Calculated properties

Compound, Space group, System, Method, Remark, Result
polar Pca2₁ phase of ZrO2 with 6.25 cat.% Ge, -, "clamped to the polar phase's (001) plane at -2% biaxial strain, in its own lowest orientation, one quasi-random Zr30Ge2O64 cell", r²SCAN+rVV10, not checked against measurements, total energy difference with respect to the Pca2_1 ferroelectric film -9.0 meV per formula unit
Be2Ta3, P4/mbm, r2SCAN structure, r²SCAN with spin–orbit coupling + Boltzmann transport with a constant mean free path, not checked against measurements, "relative resistivity change in a transverse magnetic field (orbital effect, averaged over three axes, B times mean free path of 100 T nm) 1.8 %; relative resistivity change in a transverse magnetic field (orbital effect, averaged over three axes, B times mean free path of 1000 T nm) 39 %; longitudinal orbital MR (three-axis average, field × mean free path = 100 T nm) 0.26 %; longitudinal orbital MR (three-axis average, field × mean free path = 1000 T nm) 5.5 %"
zinc-blende GaAs, -, "nitrogen dopant on an arsenic site neighboring an arsenic vacancy defect (N_As–v_As), charge -1", r2SCAN, -, Bader atomic charge at a single Ga site (distance to defect centre: 6.0 Å) 0.65 e; Bader atomic charge at a single As site (distance to defect centre: 6.1 Å) -0.67 e; Bader atomic charge at a single Ga site (distance to defect centre: 6.6 Å) 0.65 e
clean Ni(111) single-crystal surface, -, "ordered monolayer of the thiol C4H10S (R-SH → RS* + ½ H2, R = butyl), 5.5 molecules per nm², 2 per cell", rev-vdW-DF2, this kind of calculation missed its lab check; such changes were mostly too negative, overlayer-induced change in work function ΔW -1.79 eV